formula  symmetry  method  ΔHf [eV per atom]  lab value
AlMgCaNaS4  Pc, no. 7  r²SCAN  -1.7  -
Sn4GeSiSe3S5  P1  r²SCAN+rVV10  -0.5  -
BiAcO4  Cmcm, no. 63  HSE  -1.9  -
BaMgTaN3  C2/c  r²SCAN  -1.3  -
ullmannite-type IrSbSe  P213, no. 198  r²SCAN  -0.5  -
Cu2SiC2O2F6  P-3, no. 147  r²SCAN+U+rVV10  -1.9  -
SnZn2SiSb4  I-4, no. 82  HSE  -0.1  -
Ga5AsTe4  R3m, no. 160  HSE06+D3  -0.4  -
InCd3  Cmcm, no. 63  r²SCAN+rVV10  0.0  -
LiBO2  Pca21, no. 29  r²SCAN  -2.6  LiBO2 (P21/c): formation enthalpy -246.7 kcal/mol (298 K)
Co3CuO6  C2/m, no. 12  r²SCAN  -1.1  -
Al2Si2O7  P21/c, no. 14  HSE  -3.0  Al2Si2O7 (metakaolinite): formation enthalpy -792.7 kcal/mol (298 K)